Calculated properties

BaSn (Cmcm), relaxed using the r2SCAN functional, c the shortest axis and b the longest by r²SCAN → product ρλ of resistivity and mean free path (constant mean free path, along a) 81.0 ×10⁻¹⁶ Ω m², product ρλ of resistivity and mean free path (constant mean free path, along b) 242 ×10⁻¹⁶ Ω m², product ρλ of resistivity and mean free path (constant mean free path, along c) 49.5 ×10⁻¹⁶ Ω m², product ρλ of resistivity and mean free path (constant mean free path, from the conductivity's mean over directions) 81.8 ×10⁻¹⁶ Ω m²
La4Si4I3 (C2/m), r2SCAN-optimized geometry with lattice parameters b < c < a by LAK (remark: without dispersion, so weakly bound layers or chains may lie too far apart) → product ρλ of resistivity and mean free path (constant mean free path, from the conductivity's mean over directions) 77.5 ×10⁻¹⁶ Ω m²
hexagonal barium titanium selenide, geometry optimized at the r²SCAN level by r²SCAN (remark: without dispersion, so weakly bound layers or chains may lie too far apart) → product ρλ of resistivity and mean free path (constant mean free path, along a) 164 ×10⁻¹⁶ Ω m², product ρλ of resistivity and mean free path (constant mean free path, along c) 60.2 ×10⁻¹⁶ Ω m², product ρλ of resistivity and mean free path (constant mean free path, from the conductivity's mean over directions) 104 ×10⁻¹⁶ Ω m²
KHg2 (Imma), r2SCAN-relaxed structure, a < b < c by r2SCAN + spin-orbit coupling → product ρλ of resistivity and mean free path (constant mean free path, along a) 19.1 ×10⁻¹⁶ Ω m², product ρλ of resistivity and mean free path (constant mean free path, along b) 16.6 ×10⁻¹⁶ Ω m², product ρλ of resistivity and mean free path (constant mean free path, along c) 23.2 ×10⁻¹⁶ Ω m², product ρλ of resistivity and mean free path (constant mean free path, from the conductivity's mean over directions) 19.3 ×10⁻¹⁶ Ω m²
θ-CuGa2, geometry optimized at the r²SCAN level by r2SCAN + spin-orbit coupling → product ρλ of resistivity and mean free path (constant mean free path, along a) 8.96 ×10⁻¹⁶ Ω m², product ρλ of resistivity and mean free path (constant mean free path, along c) 13.2 ×10⁻¹⁶ Ω m², product ρλ of resistivity and mean free path (constant mean free path, from the conductivity's mean over directions) 10.0 ×10⁻¹⁶ Ω m²
211 MAX phase Nb2AlC by r2SCAN + spin-orbit coupling (remark: not checked against measurements) → product ρλ of resistivity and mean free path (constant mean free path, along a) 9.92 ×10⁻¹⁶ Ω m², product ρλ of resistivity and mean free path (constant mean free path, along c) 43.4 ×10⁻¹⁶ Ω m², product ρλ of resistivity and mean free path (constant mean free path, averaged over directions) 13.4 ×10⁻¹⁶ Ω m²
HfRhSn (P-62c), r2SCAN structure by PBEsol → product ρλ of resistivity and mean free path (constant mean free path, along a) 87.2 ×10⁻¹⁶ Ω m², product ρλ of resistivity and mean free path (constant mean free path, along c) 16.5 ×10⁻¹⁶ Ω m², product ρλ of resistivity and mean free path (constant mean free path, from the conductivity's mean over directions) 36.0 ×10⁻¹⁶ Ω m²
LiCu2Sn (P6_3/mmc), geometry optimized at the r²SCAN level by LAK → product ρλ of resistivity and mean free path (constant mean free path, along a) 14.1 ×10⁻¹⁶ Ω m², product ρλ of resistivity and mean free path (constant mean free path, along c) 12.1 ×10⁻¹⁶ Ω m², product ρλ of resistivity and mean free path (constant mean free path, from the conductivity's mean over directions) 13.4 ×10⁻¹⁶ Ω m²